DFT results

clean TiN(100), C atom (bonded to 2 H, N and C) of intact adsorbed HNEtMe, coverage 0.86 × 10¹⁴ cm⁻² by r²SCAN ΔSCF on r²SCAN+rVV10 geometries (remark: not checked against measurements) → initial-state part of the C 1s shift (relative to C bonded to 2 H, N and C in gaseous HNEtMe, after adding the adsorbate-free surface's work function) 0.87 eV